{"compound": "amorphous indium zinc oxide with an atomic In:Zn ratio of 2:1", "system": "In atom (bonded to 5 O; to 6 O without the defect; 2.39 Å from the defect) at an O vacancy (charge 0; the missing O was bonded to 4 In; nearest metals In at 1.7 Å, In at 2.4 Å, In at 2.5 Å, In at 2.8 Å and Zn at 3.7 Å)", "method": "HSE06 on r2SCAN geometries", "remark": "such values missed their lab check, which had only other elements; a learned potential made the glass; includes a lasting rearrangement of the glass", "C_Q(¹¹⁵In) [MHz]": -75}